DFT (PBEsol) run on CuPt-ordered GaP₀.₅As₀.₅ (R3m) finished: hole effective mass (harmonic mean over directions) = 0.115 m0
DFT (PBE) run on Ag₂O₃Si (Cmcm) finished: hole effective mass (harmonic mean over directions) = 1.195 m0